Calculated properties

According to r2SCAN+rVV10, tricarbonyl(cycloheptatriene)molybdenum adsorbed on a full inhibitor layer of aniline (bound by aniline → C6H6N* + ½ H2; 2.0 per nm²) on bare (110) face of tungsten (simulation cell cross-section 1.48 nm²) (remark: not checked against measurements) has a molecular adsorption energy (negative if bound) of -1.21 eV.
According to r2SCAN+rVV10, the short-circuited W(110)/Pca2_1-Hf0.5Zr0.5O2(001)/W(110) heterostructure (8 cation planes thick, ordered alloy, bcc W strained to fit the film, single domain, polarization counted from cubic fluorite, with Si in place of all the outermost cations at its top interface, polarized toward the top interface, at the interface that the polarization points away from) (remark: not checked against measurements) has an areal density of contacts from the film's Zr to the electrode's W of 13.9 per nm², a shortest length of contacts from the film's Zr to the electrode's W of 2.93 Å and a mean length of contacts from the film's Zr to the electrode's W of 3.40 Å.
According to r2SCAN+rVV10, Pbcn-phase HfO2 with Fe substituting 12.5% of the cations, compensated by O vacancies at 3.12% of O sites (fully relaxed Hf28Fe4O62 supercell, one special quasi-random structure) (remark: not checked against measurements) has a shortest edge of the pseudocubic cell of 4.907 Å, a middle edge of the pseudocubic cell of 5.171 Å and a longest edge of the pseudocubic cell of 5.615 Å.
At the HISS level, the Cl_O defect in melt-quenched amorphous InGaZnO4 (quench rate: 270 K/ps) (where the host O had one 1.82 Å bond to Ga and two bonds to In of 2.14 and 2.32 Å) (remark: a learned potential made the glass; not checked against measurements; one site in one model; includes a lasting rearrangement of the glass) shows a transition level below conduction band (+1/-1) of -0.25 eV.
At the ωB97M-V//ωB97X-D3(BJ) level, the process e⁻ + TeH(CF3) → TeH + CF3⁻ (dissociative attachment, gas phase) (remark: not checked against measurements) shows a thermochemical threshold energy at 0 K of 0.35 eV.
At the DFT (r2SCAN) level, Ga1 Ni1 Zr1 (P-62m, #189) (remark: not checked against measurements; the lattice has imaginary phonons at 295 K in one or more functionals) shows a Fermi surface area summed over both spins of 12.2 Å⁻², a mean Fermi velocity of 4.24 ×10⁵ m/s and a density of states at the Fermi level of 0.284 states/(eV atom).
At the DFT (r2SCAN) level, an O atom (bonded to 4 In; 3.27 Å from the defect) at interstitial H (charge -1; as H on metal; nearest metals In at 1.8 Å, In at 2.1 Å, Zn at 2.2 Å, Zn at 2.8 Å and Ga at 3.0 Å) in amorphous In-Ga-Zn oxide (In:Ga:Zn = 4:1:1) (remark: not checked against measurements; a learned potential made the glass; the structure isn't a minimum in HSE06; usually not the lowest form at this charge; without the cell's charged background, about 0.2 eV higher per unit of positive charge; with the core hole its sign may differ) shows an initial-state O 1s binding-energy shift (relative to its element's mean in the defect-free film) of 0.30 eV and an initial-state O 1s binding-energy shift (relative to the same atom without the defect) of -0.09 eV.
At the rev-vdW-DF2 level, out-diffusion of oxygen at the (110) face of rhodium (1.6 O atoms/nm², from the lowest-energy site at a depth of 2.15–4.3 Å to the lowest-energy site within 2.15 Å below the surface) shows an overall barrier (without zero-point energy) of 1.02 eV, a zero-point correction to the barrier of -0.05 eV and a rate prefactor (300 °C) of 1.1e+13 s⁻¹.
At the B2GP-PLYP-D3(BJ)//ωB97X-D3(BJ) level, the gas-phase dissociative electron attachment e⁻ + YHEt2 → YEt2 + H⁻ (remark: not checked against measurements) shows a thermochemical threshold energy at 0 K of 2.55 eV.
At the DFT (LDA) level, polar Pca2₁ HfO2 with cation-site fractions of 3.12% La and 3.12% Ta (fully relaxed, one Hf30LaTaO64 SQS, lowest unconstrained polarization switching pathway found for 32 f.u.) (remark: not checked against measurements) shows a switching barrier of 58.3 meV per formula unit.
At the PBE0-D3(BJ)//ωB97X-D3(BJ) level, the gas-phase dissociative ionization e⁻ + LaCl2(NEtMe) → LaCl(NEtMe) + Cl⁺ + 2 e⁻ (remark: not checked against measurements) shows a thermochemical threshold energy at 0 K of 18.33 eV.
At the binary-encounter-Bethe (BEB) theory on Hartree-Fock orbitals with an ωB97M-V threshold level, gaseous Ni(CO)2(NH3) (name: amminedicarbonylnickel) (remark: not checked against measurements; its ionization threshold is unsure; Hartree-Fock's electronic state may differ from DFT's) shows a peak total electron-impact ionization cross section of 11.6 Å² and an electron energy at the peak of the ionization cross section of 104 eV.
At the ωB97X-D3(BJ) level, the gas-phase ligand exchange SiH3N(CH3)2 + SiH3N(CH3)2 → SiH2(N(CH3)2)2 + SiH4 shows a Si-H distance (reacting bond in the reactant) of 1.49 Å, a Si-H Mayer bond order (reacting bond in the reactant) of 0.95, a Si-N distance (reacting bond in the reactant) of 1.72 Å, a Si-N Mayer bond order (reacting bond in the reactant) of 1.11 and a Hirshfeld charge on the Si in the reactant of 0.34 e.
At the r2SCAN+rVV10//rev-vdW-DF2 level, SiCl adsorbed on Ni/Si-terminated NiSi(010) (axes b < a < c) (remark: the same calculation in rev-vdW-DF2 missed its lab check) shows a formation energy (against SiH4(g), HCl(g) and H2(g)) of -1.92 eV.
According to r2SCAN+rVV10, rutile TiO2–GeO2 with (110) superlattice ordering (1 and 1 cation planes in turn, stress-free, space group Pmmm, the ideal rutile cell's axes a ≤ b) (remark: not checked against measurements) has a lattice constant a of 4.511 Å, a lattice constant b of 4.511 Å, a lattice constant c of 2.903 Å and a volume per formula unit of 29.53 Å³.
According to ωB97M-V//r2SCAN+rVV10 with a CCSD(T) cluster correction, the reaction SiH2(g) + H* → SiH3* (insertion in a surface bond) at a surface Si atom on H-terminated 4H-SiC(11-20) (periodic surface cell, 1.07 nm²) (remark: not checked against measurements) has an activation barrier (from the adsorbed state) of 0.14 eV and a reverse barrier of 1.75 eV.
At the r2SCAN+rVV10//rev-vdW-DF2 level, CH2CC adsorbed on Ru(0001) with an O precoverage of 3.9 nm⁻² (cell cross-section 1.02 nm^2) (remark: the same calculation in rev-vdW-DF2 missed its lab check on clean surfaces) shows a formation energy (against CH4(g) and H2(g)) of 3.83 eV and a change in adsorption energy from the clean surface (positive if weaker) of 0.57 eV.
According to r2SCAN+rVV10, a supported Al_6 cluster on bare TiN(111), Ti-terminated (lowest-energy geometry found, no chemical reaction with the support) (remark: this method missed its lab check; a larger cell may hold a lower, longer shape; the slab's magnetism may be an artefact) has a binding energy per atom against isolated adatoms (positive if bound) of 0.63 eV, an energy to detach one atom as an isolated adatom of 1.01 eV, an energy per atom relative to the bulk metal of -0.71 eV, a binding energy per atom against free atoms (positive if bound) of 4.45 eV, an energy to split into adsorbed clusters of 4 and 2 atoms of 1.67 eV and an energy to split into adsorbed clusters of 3 and 3 atoms of 1.24 eV.
According to r2SCAN+rVV10 with HSE06 band edges, substitutional Ca on the W site (CaW) in 2H-WSe2 has a transition level above valence band (0/-1) of 0.32 eV, a transition level below conduction band (0/-1) of 1.18 eV, a transition level above valence band (-1/-2) of 1.05 eV and a transition level below conduction band (-1/-2) of 0.45 eV.
According to r2SCAN-D4//ωB97X-D3(BJ), gaseous PdCp(NH2)⁺ (doublet, cation of: amido(cyclopentadienyl)palladium) has an electronic energy of the quartet relative to the doublet of 0.47 eV.
According to r2SCAN molecular dynamics, the recoil ejection of Cl from the surface of hydroxylated monoclinic HfO2(-111), with 2.3 terminal OH and 2.3 bridging OH per nm², then modified (OH replaced by Cl: 3.1 per nm²) (Cl atom 0.28 Å below the topmost atom, with 2 Cl-Hf bonds to the surface, 6.889 eV recoil along the outward surface normal, 1.31 nm² cell, 0 K, single trajectory) (remark: the fragment may still share charge with the slab where its flight was stopped) has a rise of the Cl (at 80.75 fs) of 3.53 Å.
According to transition-state theory on r2SCAN+rVV10, the reaction CH3* + H* → CH4(g) (recombinative desorption) at two neighbouring atoms of a step's edge (Si-CH3 and Ge-H) on H-covered Si(001)-(2×1) with unrebonded SB step edges, apart from the reacting sites (periodic surface cell, 4.73 nm²) (remark: this method missed its lab check on barriers; a spin crossing wasn't calculated; a state with two lone dangling bonds may have a lower, spin-polarized form) has a log10 of the rate constant of crossing the barrier in s⁻¹ (400 °C) of -6.6, a log10 of the rate constant of crossing the barrier in s⁻¹ (600 °C) of -2.1, a log10 of the rate constant of crossing the barrier in s⁻¹ (800 °C) of 0.7 and a log10 of the rate constant of crossing the barrier in s⁻¹ (1000 °C) of 2.7.
At the PBEsol + Landauer transport level, the CsCl-type RuAl Σ3 (112)[1-10] symmetric tilt boundary with Mn replacing Al (solute coverage of 4.59 nm⁻²) (remark: the same calculation in r2SCAN missed its lab check on pure metals' clean boundaries; what a magnetic solute adds depends strongly on the functional; may not be converged) shows a specific resistance added to the clean boundary's of 0.494 fΩ m², a specific resistance of 1.12 fΩ m², a mean electron reflection probability of 60.4 % and a Landauer conductance per area of 0.5416 ×10¹⁵ S/m².
At the unimolecular rate theory on PBE0-D3(BJ) level, gaseous IrF3 (10 Pa partial pressure, N2 buffer gas at 100 Pa) (remark: the same calculation in ωB97M-V missed its lab check on main-group rates) shows a log10 of an upper bound on the total one-step unimolecular decomposition rate in s⁻¹ (100 °C) of -28.7, a log10 of an upper bound on the total one-step unimolecular decomposition rate in s⁻¹ (200 °C) of -20.1, a log10 of an upper bound on the total one-step unimolecular decomposition rate in s⁻¹ (300 °C) of -14.6 and a log10 of an upper bound on the total one-step unimolecular decomposition rate in s⁻¹ (400 °C) of -10.7.
At the scalar-relativistic r2SCAN level, a two-atom system of uncharged Na and Fe in free space (lowest electronic state found, interaction energy divided by the bare nuclear Coulomb repulsion) (remark: not checked against measurements) shows a screening function (0.45 Å apart) of 0.0859, a screening function (0.5 Å apart) of 0.0692, a screening function (0.6 Å apart) of 0.0470, a screening function (0.7 Å apart) of 0.0338, a screening function (0.8 Å apart) of 0.0248 and a screening function (0.9 Å apart) of 0.0178.
According to LAK on r2SCAN geometries, an O atom (bonded to 1 In, 1 Ga and 1 Zn; 3.28 Å from the defect) at an O vacancy (charge 0; the missing O was bonded to 2 In and 2 Zn; nearest metals In at 1.6 Å, Zn at 1.8 Å, Zn at 2.1 Å, In at 2.3 Å and Ga at 3.7 Å) in amorphous In-Ga-Zn oxide (In:Ga:Zn = 5:1:6) (remark: such values missed their lab check; a learned potential made the glass) has a quadrupole coupling C_Q of ¹⁷O of 5.85 MHz.
According to r2SCAN+rVV10, wurtzite Al0.67Sc0.33N with B on 8.33% of the cation sites ((0001) film at +3% biaxial strain, one quasi-random Al28Sc16B4N48 cell) (remark: not checked against measurements) has a longitudinal sound speed along c at open circuit of 8.04 km/s.
At the rev-vdW-DF2 level, the band of the scissor of SiH2 bonded to two Ge (2 modes per cell) at the reacting site before the step H* + H* → H2(g) (with both atoms from the first of two neighbouring top atoms that aren't dimerised (SiH-H and SiH-H); each site atom also has an outer H) on H-covered Ge(001)-2×1, with its top layer of Si (2.6 nm² cell) shows a harmonic wavenumber (intensity-weighted mean) of 878 cm-1.
At the HSE06-D3(BJ)//r2SCAN+rVV10 level, the reaction O-H* + Ru(EtCp)2 → O-Ru(EtCp)* + EtCpH (Ru(EtCp)2 = bis(ethylcyclopentadienyl)ruthenium) at a full inhibitor layer of trimethoxy(propyl)silane (bound by Si(nPr)(OMe)3 + H* → SiC5H13O2* + CH4O; 2.8 per nm²) on amorphous SiO2 surface bearing 4.1 OH groups per nm² (simulation cell cross-section 1.45 nm²) (remark: not checked against measurements; from a constrained structure, not a true saddle; one patch of a glass that a learned potential made; the slab has a lower form) shows a transition-state energy (relative to the separated reactants) of 6.43 eV and an activation barrier (from the adsorbed state) of 7.09 eV.
According to ωB97M-V/SMD//B3LYP-D4, the reaction of the H2F3⁻ anion with Si(OH)3–OSiH3 (model compound for SiO2) that cleaves the Si–O linkage in water (3 extra explicit H2O, [etchant] = 1 M, associative pathway) (remark: this method missed its lab check; in ωB97M-V/SMD it lies below a neighboring minimum, so is no barrier from that side) has a Gibbs energy of the fourth transition state relative to the separated reactants (Si-O breaks, 25 °C) of 33.2 kJ/mol.
At the r2SCAN with a full core hole level, an O atom (neighbours Ga at 1.86 Å (which has 4 O), Zn at 2.07 Å (4 O), Zn at 2.09 Å (4 O), In at 2.19 Å (5 O); 2.15 Å from the defect) at an O vacancy (charge 0; the missing O was bonded to 1 In, 1 Ga and 1 Zn; nearest metals In at 1.9 Å, Zn at 2.0 Å, Ga at 2.0 Å, Zn at 3.2 Å and Zn at 3.3 Å) in amorphous In-Ga-Zn oxide (In:Ga:Zn = 1:1:4) (1 eV broadening, energy scale calibrated to ZnO's measured peak) (remark: not checked against measurements; a learned potential made the glass; it may ionize in a larger cell) shows a peak cross-section of the O K-edge absorption (1st of 3 peaks) of 1.09 Mb, a peak cross-section of the O K-edge absorption (2nd of 3 peaks) of 0.62 Mb and a peak cross-section of the O K-edge absorption (3rd of 3 peaks) of 0.64 Mb.
At the B2GP-PLYP-D3(BJ)//ωB97X-D3(BJ) level, dissociative ionization of gaseous BCl2(NH3) to BCl2⁺ + NH3 + 2e⁻ by electron impact (remark: not checked against measurements) shows a thermochemical threshold energy at 0 K of 8.35 eV.